DFT results

Crystal & Symmetry & Method & Result \\
\hline
Al$_3$Ag$_4$Cu$_2$Li$_3$ & I4/mmm & r²SCAN & shear modulus G 39 GPa; Young's modulus (Y) 101 GPa \\
cubic MnCo₆ZnH₂ & Fm3̄m, no. 225 & PBE & E$_f$ 0.06 eV per atom \\
ZnZrTa2O8 & P2 & DD-r2SCANH with spin-orbit coupling & bandgap difference (lowest direct − fundamental, DD-r2SCANH) 0.17 eV \\
CuNiPd2Te2 & P-4m2 & r²SCAN & calculated density 9.46 g cm⁻³; atomization energy per atom 3.69 eV per atom; total density of states (TDOS) at E$_F$ 0.52 per eV per atom \\